Calculated properties

Formula; Space group; System; Method; Remark; Result; experimental value
FeCo2Ni3; P4mm; -; MACE-MPA-0 (machine-learned potential); -; bulk modulus K 195 GPa; -
Li2TaNbO6; R3; -; PBE0@PBE; -; computed energy gap 6.19 eV; -
TiPdSi2(100); Pmn21; 3.9 Å thick film; PET-OMat-S (machine-learned potential); -; specific surface energy 1.22 J m-2; -
Hg2AsI; R3m; sheet, 1 layer; PBE+D3(BJ); -; "mean distance to the closest neighbouring atom 2.693 Å; separation of the outermost nuclei along the surface normal 4.154 Å; lattice parameter along the a axis 4.524 Å"; -
Be5Zr; P6/mmm; neutral B at an interstitial site (B_i), 54 atoms/cell; PBE; -; mean density of states in a window of roughly ±0.4 eV centred on EF 0.265 states/eV per atom; -
Ta2VC3(001); Immm; 14.0 Å thick film; r2SCAN; -; mean density of states in a window of roughly ±0.2 eV centred on EF 0.529 states/eV per atom; -
Zr3NbC4; R-3m; neutral Zr vacancy defect (Vac_Zr) (site 2 of 2), 32 atoms/cell; r2SCAN+rVV10; -; mean density of states in a window of roughly ±0.4 eV centred on EF 0.291 states/eV per atom; -
orthorhombic V2O5; Pmmn; substitutional Sn impurity at the vanadium site (Sn_V), with 12.5% tin; r2SCAN; -; "net spin magnetisation per cell 1 μ_B; largest local magnetic moment (spin contribution) 0.752 μ_B"; -
orthorhombic PtGe(100); -; 8.7 Å thick film; PBE; -; E_vac − EF 4.80 eV; -
InGa2Sb3; Cm; -; r2SCAN; -; computed energy gap 0.18 eV; -
RuPt; P-6m2; -; vdW-DF-cx; -; "mean density of states in a window of roughly ±0.2 eV centred on EF 1.410 states/eV per atom; mean magnitude of the group velocity on the Fermi surface 3.534 10⁵ m/s"; -
HfZrO4(010); P21/m; 3.6 Å thick film; PBE; -; ionisation energy 6.21 eV; -
InAlAsP; Pmm2; neutral Li at an interstitial site (Li_i), 32 atoms/cell; PBEsol; -; largest displacement of a host atom 0.090 Å; -
InAl3; P63/mmc; -; PBE; -; "lattice parameter along the a axis 5.925 Å; c 5.141 Å; volumetric mass density 4.159 g/cc; mean distance to the closest neighbouring atom 2.887 Å; shortest interatomic distance 2.862 Å"; -
GaS; R-3m; substitutional Ge impurity at the Ga site (Ge_Ga), +2.4% biaxial strain in the (0001) plane, 1/14 doping; LDA; doubtful: it includes the strain energy of another functional's geometry; substitutional energy 1.74 eV; -
W3MoSi8; Cmmm; -; PET-OMAD-S (machine-learned potential); -; softest optical mode frequency at q = 0 (negative if unstable) 122.6 cm-1; -
chalcostibite CuSbS2(100); Pnma; 12.0 Å thick film; r2SCAN; -; ionisation energy 5.10 eV; CuSbS2 (Pnma): ionisation energy = 4.98 eV (surface cleaned in vacuo, no thermal treatment, Sb- and S-rich surface, XPS)
AgCd(11-20); P-6m2; 7.5 Å thick film; PET-MAD-S 1.6 (machine-learned potential); -; specific surface energy 0.86 J m-2; -
TlAlF4; I4/mcm; S substituting for F (1-fold site), 1 in 16; PBEsol; doubtful; "c 13.29 Å; average distance from the dopant atom to the nearest neighboring atom 2.352 Å"; -
In3Al3Sb5P; Cm; -; PET-OMat-S+D3(BJ) (machine-learned potential); -; enthalpy of formation -0.07 eV/atom; -
ScInO3(11-20); R3c; 8.1 Å thick film; PBEsol; -; computed energy gap 2.09 eV; -
Mn2P2As3Br2Cl; Cm; -; rev-vdW-DF2; -; net spin moment 0.87 Bohr magnetons per atom; -
ZrO2; -; film with its surfaces parallel to the (100) planes, thickness ≈ 8 Å, Se substituted for the outermost O; LDA; -; ionisation energy 6.62 eV; -
TaSn3Se8; -; substitutional Nb impurity at the Sn site (Nb_Sn) (site 1 of 2) in a sheet, 1-in-6 replacement; r2SCAN; -; "lattice parameter along the a axis 6.740 Å; b lattice parameter 7.445 Å; separation of the outermost nuclei along the surface normal 3.126 Å; mean dopant-site bond length (CN = 6) 2.628 Å; change in the in-plane area per atom -1.352 %"; -
VNiSi(110); F-43m; 7.7 Å thick film; PBEsol; -; ionisation energy 4.90 eV; -
Ga3AsP2(100); Cmc21; 17.5 Å thick film; LDA; -; electron affinity χ 4.14 eV; -
In(100); I4/mmm; 15.4 Å thick film; r2SCAN+D4; doubtful; mean density of states in a window of roughly ±0.2 eV centred on EF 0.360 states/eV per atom; -
SnGe2SeTe2; P3m1; neutral Te vacancy defect (Vac_Te) (6-fold site), 24 atoms per supercell, pure elements as reference; vdW-DF-C09; doubtful: it includes the strain energy of another functional's geometry; energy of formation 2.34 eV; -
RuPd2NiGe2; P-4m2; substitutional Fe impurity at the Ru site (Fe_Ru), 1-in-4 replacement; r2SCAN; -; "mean density of states in a window of roughly ±0.4 eV centred on EF 0.575 states/eV per atom; electron spin polarization in an energy window around EF -24.54 %; net spin magnetisation per cell 3.564 μ_B; largest local magnetic moment (spin contribution) 2.620 μ_B"; -
SrAl4(100); I4/mmm; 8.8 Å thick film; PBE; doubtful; mean density of states in a window of roughly ±0.2 eV centred on EF 0.415 states/eV per atom; -
EuIn2Bi2; P-3m1; -; PBEsol; -; softest optical mode frequency at q = 0 (negative if unstable) 19.13 cm-1; -
HfTiC2; P4/mmm; -; rev-vdW-DF2; -; mean density of states in a window of roughly ±0.4 eV centred on EF 0.151 states/eV per atom; -